Crystal	Case	Theory	Remark	Result
bare TiN(100) slab	reaction C2F3O2* + H2 → CF3COOH + H* at a full inhibitor layer of CF3COOH (bound by CF3COOH → C2O2F3* + ½ H2; 5.6 per nm²), supercell area 1.78 nm², p_gas = 10 Pa	transition-state theory on r2SCAN+rVV10	this method missed its lab check on layers' densities and losses	Arrhenius activation energy of the gaseous product's desorption step, 250 °C 1.40 eV; log₁₀ of the Arrhenius prefactor for desorption of the gaseous reaction product, in s⁻¹, at 250 °C 18.6; base-10 logarithm of the product desorption rate constant in s⁻¹ at 250 °C 5.1
amorphous SiO₂ surface bearing 4.1 OH groups per nm²	reaction O-H* + Ru(EtCp)(NC4H4) → O-Ru(EtCp)* + pyrrole (Ru(EtCp)(NC4H4) = (ethylcyclopentadienyl)(pyrrolyl)ruthenium) at a full inhibitor layer of (dimethylamino)trimethylsilane (bound by SiMe3(NMe2) + H* → SiC3H9* + C2H7N; 2.8 per nm²), less one molecule per cell,, supercell area 1.45 nm², p_gas = 10 Pa	transition-state theory on r2SCAN+rVV10	not checked against measurements; one patch of a glass that a learned potential made; the slab has a lower form; with estimated vibrations	Arrhenius activation energy of the gaseous product's desorption step, 250 °C 1.19 eV; log₁₀ of the Arrhenius prefactor for desorption of the gaseous reaction product, in s⁻¹, at 250 °C 17.7; base-10 logarithm of the product desorption rate constant in s⁻¹ at 250 °C 6.2
aminated m-HfO₂(001) (3.8 μ-NH₂ and 3.8 μ-OH per nm²)	reaction N-H* + MoO2Cl2 → N-MoO2Cl* + HCl, supercell area 1.06 nm², p_gas = 10 Pa	transition-state theory on optB88-vdW//r2SCAN+rVV10	not checked against measurements; the slab has a lower form	Arrhenius activation energy of the gaseous product's desorption step, 250 °C 0.53 eV; base-10 logarithm of the product desorption rate constant in s⁻¹ at 250 °C 10.6
a-TiO₂:OH (4.1 per nm²) with O-Mo(CO)₃(cht·H)* from the O-H* + Mo(cht)(CO)₃ step	reaction Mo(CO)3(cht·H)* + H2 → Mo(CO)2(cht·H)(H2)* + CO, supercell area 1.46 nm², p_gas = 10 Pa	transition-state theory on optB88-vdW//r2SCAN+rVV10	not checked against measurements; one patch of a glass that a learned potential made	Arrhenius activation energy of the gaseous product's desorption step, 250 °C 0.28 eV; base-10 logarithm of the product desorption rate constant in s⁻¹ at 250 °C 12.7
Si(100)-(2×1), with one H on each dimer atom, carrying the product of Si-H* + Mo(NMe2)4 → Si-Mo(NMe2)3* + HNMe2	reaction Mo(NMe2)3* + H2 → MoH(NMe2)2* + HNMe2, supercell area 1.18 nm², p_gas = 10 Pa	transition-state theory on HSE06-D3(BJ)//r2SCAN+rVV10	not checked against measurements; the precursor's own reaction is doubtful	Arrhenius activation energy of the gaseous product's desorption step, 250 °C 0.64 eV; base-10 logarithm of the product desorption rate constant in s⁻¹ at 250 °C 11.0
amorphous Si3N4 with 4.3 NH2 and 4.3 NH per nm², carrying the product of N-H* + Ru(acac)3 → N-Ru(acac)2* + Hacac	reaction Ru(acac)2* + H2 → RuH(acac)* + Hacac, supercell area 2.33 nm², p_gas = 10 Pa	transition-state theory on optB88-vdW//r2SCAN+rVV10	not checked against measurements; its edge-sharing tetrahedra may be unusually reactive; one patch of a glass that a learned potential made; the slab has a lower form	Arrhenius activation energy of the gaseous product's desorption step, 250 °C 1.11 eV; base-10 logarithm of the product desorption rate constant in s⁻¹ at 250 °C 6.7
bare W(110)	reaction C8H20NSi* + H2 → SiMe2(nBu)(NMe2) + H* at a full inhibitor layer of butyl(dimethylamino)dimethylsilane (bound by SiMe2(nBu)(NMe2) → SiC8H20N* + ½ H2; 2.0 per nm²), 1.48 nm² cell, gas at 10 Pa	transition-state theory on optB88-vdW//r2SCAN+rVV10	r2SCAN+rVV10 missed its lab check on layers' densities and losses	Arrhenius activation energy of the gaseous product's desorption step, 250 °C 0.92 eV; base-10 logarithm of the product desorption rate constant in s⁻¹ at 250 °C 11.0
clean Ru(0001)	reaction [C6H5O3P]H* + Ru(EtCp)2 → [C6H5O3P]Ru(EtCp)* + EtCpH (Ru(EtCp)2 = bis(ethylcyclopentadienyl)ruthenium) at a full inhibitor layer of phenylphosphonic acid (bound by PhPO3H2 → PC6H6O3* + ½ H2; 1.9 per nm²), supercell area 1.57 nm², p_gas = 10 Pa	transition-state theory on optB88-vdW//r2SCAN+rVV10	not checked against measurements; with estimated vibrations	Arrhenius activation energy of the gaseous product's desorption step, 250 °C 2.11 eV; base-10 logarithm of the product desorption rate constant in s⁻¹ at 250 °C -1.6